Calculated properties

Cu2AsSe2S (Cmc2_1) was studied in PET-OMat-S (machine-learned potential) (remark: without LO-TO splitting), where its maximum zone-center phonon frequency (no LO-TO splitting) equals 331 1/cm. scheelite-type VYO4(101) surface (I4_1/a) (13.7 Å thick film) was studied in r2SCAN+rVV10, where its specific surface energy equals 1.31 J/m^2.